Computed values

1. OH-covered a-SiO2 with 4.1 OH sites per nm², reaction O-H* + O-Ga(OH)2* → (O)2Ga(OH)* + H2O (condensation; following O-H* + GaMe3 → O-GaMe2* + CH4 and then O-GaMe2* + H2O → O-GaMe(OH)* + CH4 and then O-GaMe(OH)* + H2O → O-Ga(OH)2* + CH4; the grafted Ga is bonded to one O and one OH of the surface), 1.45 nm² supercell: transition-state theory on HSE06-D3(BJ)//r2SCAN+rVV10 (remark: not checked against measurements; one patch of a glass that a learned potential made; the products lie above the transition state) log10 of the first-order rate constant for barrier crossing in 1/s at 100 °C 7.9, log10 of the first-order rate constant for barrier crossing in 1/s at 200 °C 8.9, log10 of the first-order rate constant for barrier crossing in 1/s at 300 °C 9.5, log10 of the first-order rate constant for barrier crossing in 1/s at 400 °C 9.9
2. β-Si3N4(0001) with 6.0 Cl and 6.0 NH per nm², etch step (*N)2(*NH)SiCl + HCl(g) + H2O(g) → (*N)2SiCl2···*NH2 + H2O(g) (HCl adding across the Si-N back bond (to *NH), with H2O as the proton's relay), 1.50 nm² cell: transition-state theory on rev-vdW-DF2//r2SCAN+rVV10 (remark: r2SCAN+rVV10 missed its lab check on barriers; a higher saddle may lie on the way; a lower path may exist; the products lie above the transition state) log10 of the elementary-step rate constant in s⁻¹ from the adsorbed state at T = 25 °C -25.9, log10 of the elementary-step rate constant in s⁻¹ from the adsorbed state at T = 250 °C -11.2, log10 of the elementary-step rate constant in s⁻¹ from the adsorbed state at T = 600 °C -3.5
3. hydroxylated monoclinic HfO2(-111) with 2.3 singly coordinated (terminal) OH, 2.3 bridging OH and 2.3 H2O per nm², reaction O-H* + GaMe3 → O-GaMe2* + CH4 (first ligand exchange), 1.31 nm² surface cell: transition-state theory on r2SCAN+rVV10 (remark: this method missed its lab check on barriers; other bonds change too) log10 k_ads→TS (k in s⁻¹) at 100 °C 4.8, log10 k_ads→TS (k in s⁻¹) at 200 °C 6.6, log10 k_ads→TS (k in s⁻¹) at 300 °C 7.8, log10 k_ads→TS (k in s⁻¹) at 400 °C 8.7
4. Si0.5Ge0.5(100), with OH on each dimer's Si and H on its Ge, on alternate sides of the row, etch step (*GeH)(*Si)2Si(OH) + HF(g) + HF(g) → (*GeH)(*Si)2SiF + HF(g) + H2O(g) (HF replacing OH, with a second HF as the proton's relay), at the Si that starts bonded to O at 1.66, Si at 2.35, Si at 2.36 and Ge at 2.47 Å, whose 1.66 Å bond breaks, 1.22 nm² cell: transition-state theory on RPBE//r2SCAN+rVV10 (remark: r2SCAN+rVV10 missed its lab check on barriers; one random arrangement of the alloy) log10 of the elementary-step rate constant in s⁻¹ from the adsorbed state at T = 25 °C -5.4, log10 of the elementary-step rate constant in s⁻¹ from the adsorbed state at T = 250 °C 1.9, log10 of the elementary-step rate constant in s⁻¹ from the adsorbed state at T = 600 °C 5.7